Computed values

crystal & symmetry & case & functional & remark & specific surface energy [J/m^2] \\
\hline
BaPdP & I41md & (100)-oriented surface, thickness t = 8.7 Å & WC & doubtful: it includes the strain energy of another functional's geometry & 0.94 \\
Hf2NbWC4 & C2/m & (010)-oriented surface, thickness t = 4.7 Å & MACE-MPA-0 (machine-learned potential) & - & 2.78 \\
V5Al3 & I-4m2 & (100)-oriented surface, thickness t = 9.2 Å & DFT-HSE06 & doubtful: it includes the strain energy of another functional's geometry & 2.51 \\
MoPt2Si2Ge & Pmc21 & (010)-oriented surface, thickness t = 9.3 Å & SevenNet-0 (machine-learned potential) & - & 1.56 \\
eta-uranium trioxide & - & (100)-oriented surface, thickness t = 10.4 Å & DFT-PBEsol & - & 0.70 \\
GaB2As2Sb & Imm2 & (100)-oriented surface, thickness t = 3.5 Å & DFT-HSE06 & doubtful: it includes the strain energy of another functional's geometry & 0.58 \\
MgCdSSe & P3m1 & (11-20) surface, 8.3 Å film & DFT-HSE06 & - & 0.40 \\
Ti2V2C3 & C2/m & (001)-oriented surface, thickness t = 9.9 Å & PET-OMat-S (machine-learned potential) & - & 2.14 \\
MgSc5Ni4 & P4/mmm & (110)-oriented surface, thickness t = 6.7 Å & DFT-r2SCAN & - & 1.35 \\
Cu7Al3 & C2/m & (110)-oriented surface, thickness t = 14.3 Å & PET-OMat-S (machine-learned potential) & doubtful: the cells may differ in a second way, such as a distortion that only some of them made, so their differences needn't come from the stated change & 1.59 \\
zinc metagermanate & Pnma & (100)-oriented surface, thickness t = 10.1 Å & rigid-ion Morse (force field) & - & 1.68 \\
CoZnSn & Ama2 & (100)-oriented surface, thickness t = 10.3 Å & DFT-PBEsol & - & 1.27 \\
HfNb11 & Cmmm & (010)-oriented surface, thickness t = 20.9 Å & HSE12s & doubtful: it includes the strain energy of another functional's geometry & 2.33 \\
ZrNb2C3 & Immm & (010)-oriented surface, thickness t = 4.5 Å & DFT-r2SCAN & - & 1.71 \\
PuMn2Si2 & I4/mmm & (100) surface, 3.8 Å film & DFT-r2SCAN & doubtful: it includes the strain energy of another functional's geometry & 2.64 \\
strontium selenate & I41/a & (001)-oriented surface, thickness t = 6.1 Å & MACE-MPA-0 (machine-learned potential) & - & 0.44 \\
CaLa2ThN4 & I4/mmm & (100)-oriented surface, thickness t = 5.1 Å & DFT-PBEsol & - & 0.60 \\
GaVO4 & Cmcm & (110) surface, 4.6 Å film & HSE03 & doubtful: it includes the strain energy of another functional's geometry & 0.72 \\
Ti3Cu2O & P4132 & (001)-oriented surface, thickness t = 5.0 Å & DFT-PBEsol & - & 2.33 \\
Ti2TaGe6 & C222 & (001)-oriented surface, thickness t = 13.5 Å & rev-vdW-DF2 & doubtful: it includes the strain energy of another functional's geometry & 1.70 \\
Fe2Ni & Pnma & (100)-oriented surface, thickness t = 10.0 Å & BEEF-vdW & doubtful: it includes the strain energy of another functional's geometry & 2.28 \\
Pt3Cu4 & C2/m & (100)-oriented surface, thickness t = 15.6 Å & DFT-r2SCAN & - & 1.83 \\
SbVO4 & P21/c & (001)-oriented surface, thickness t = 10.3 Å & DFT-PBEsol & not the ground state & 0.27 \\
CaZrV2O8 & I-4m2 & (100)-oriented surface, thickness t = 10.5 Å & PET-OMat-S (machine-learned potential) & - & 0.40 \\